Computed values

compound; theory; first reactant's reacting Ga–C bond length [Å]; Mayer bond order of the reacting Ga-C bond in the first reactant; q(Ga) (Hirshfeld, reactant 1) [e]; length of the reacting Al–H bond in the second reactant [Å]; second-reactant Mayer bond order for the Al–H bond that undergoes reaction; Hirshfeld charge of the aluminum atom in the second reactant [e]
homogeneous gas reaction in which GaH(CH3)2 and AlH3 swap ligands to yield GaH2(CH3) and AlH2(CH3); ωB97X-D3(BJ); 1.97; 1.03; 0.47; 1.59; 0.95; 0.49